First-principles data

According to r²SCAN, Zr3Ir2C2 (R-3m) has a volume of 15.0 Å³/atom.